First-principles data

| compound | space group | theory | result |
|---|---|---|---|
| La4HfN5 | I4 | DFT-r2SCAN | N(E_F) including spin-orbit coupling 0.21 per eV per atom; spin-orbit-corrected cohesive energy E_coh 6.14 eV/atom |
| Zr10CrSb5 | I422 | DFT-r2SCAN | N(E_F) including spin-orbit coupling 0.68 per eV per atom |
| Ti2TaCo3 | Imma | DFT-r2SCAN | N(E_F) including spin-orbit coupling 0.61 per eV per atom; spin-orbit-corrected cohesive energy E_coh 5.45 eV/atom |
| AgCuOTe | P4/nmm | DFT-r2SCAN | N(E_F) including spin-orbit coupling 0.32 per eV per atom |
| NdNiSn | Pnma | DFT-r2SCAN | N(E_F) including spin-orbit coupling 0.79 per eV per atom |
| Sr5Pt2 | C2/c | DFT-r2SCAN | N(E_F) including spin-orbit coupling 0.56 per eV per atom |
| CaIrPtSi2 | I-4m2 | DFT-r2SCAN | N(E_F) including spin-orbit coupling 0.33 per eV per atom; spin-orbit-corrected cohesive energy E_coh 5.54 eV/atom |
| Ag7PbF12 | Cm | DFT-r2SCAN | N(E_F) including spin-orbit coupling 0.24 per eV per atom |
| Sr3Ag4Sn4 | Immm | DFT-r2SCAN | N(E_F) including spin-orbit coupling 0.41 per eV per atom |
| BaAu4As2 | C2/m | r2SCAN+rVV10 | N(E_F) including spin-orbit coupling 0.24 per eV per atom |
| HfMnSi | I4/mmm | DFT-r2SCAN | N(E_F) including spin-orbit coupling 0.59 per eV per atom; spin-orbit-corrected cohesive energy E_coh 5.30 eV/atom |
| Ac3As2Se | Immm | r2SCAN+rVV10 | N(E_F) including spin-orbit coupling 0.29 per eV per atom |
| Fr3Co2Cl8 | R-3m | r2SCAN+U+rVV10 | N(E_F) including spin-orbit coupling 0.67 per eV per atom |
| LaIr2P2 | P4/nmm | DFT-r2SCAN | N(E_F) including spin-orbit coupling 0.41 per eV per atom; spin-orbit-corrected cohesive energy E_coh 5.80 eV/atom |
| Ti6NbIr5 | Immm | DFT-r2SCAN | N(E_F) including spin-orbit coupling 0.45 per eV per atom; spin-orbit-corrected cohesive energy E_coh 6.38 eV/atom |
| Yb2FeC4 | Ibam | DFT-r2SCAN | N(E_F) including spin-orbit coupling 1.03 per eV per atom |
| HfNb2Zn6 | R-3m | DFT-r2SCAN | N(E_F) including spin-orbit coupling 0.36 per eV per atom; spin-orbit-corrected cohesive energy E_coh 3.22 eV/atom |
| AgPbMn2Cl8 | P-1 | r2SCAN+U+rVV10 | N(E_F) including spin-orbit coupling 0.32 per eV per atom |
| Ca8MgPt2 | C2/m | DFT-r2SCAN | N(E_F) including spin-orbit coupling 0.78 per eV per atom; spin-orbit-corrected cohesive energy E_coh 3.04 eV/atom |
| Ce5UN6 | C2/m | DFT-r2SCAN | N(E_F) including spin-orbit coupling 0.53 per eV per atom |
| Hf2FeCo3 | R-3m | DFT-r2SCAN | N(E_F) including spin-orbit coupling 0.61 per eV per atom; spin-orbit-corrected cohesive energy E_coh 5.37 eV/atom |
| Hf2VCo3 | R-3m | DFT-r2SCAN | N(E_F) including spin-orbit coupling 0.86 per eV per atom; spin-orbit-corrected cohesive energy E_coh 5.36 eV/atom |
| Ir4InSb12 | Im-3 | DFT-r2SCAN | N(E_F) including spin-orbit coupling 0.34 per eV per atom |
| YScIr2 | Fm-3m | DFT-r2SCAN | N(E_F) including spin-orbit coupling 0.29 per eV per atom; spin-orbit-corrected cohesive energy E_coh 6.13 eV/atom |